Calculated properties

* silver bismuth sulfide Ag3BiS4 (No. 121): TM density of states within about 0.2 eV of the Fermi level 0.483 states/eV per atom
* SrZn2Cl5F (No. 8): AM05 theoretical band gap 4.57 eV
* TiMo3 intermetallic (No. 225): r²SCAN volume 15.6 Å³/atom
* silver lanthanum molybdate (No. 82): HSE theoretical band gap 4.01 eV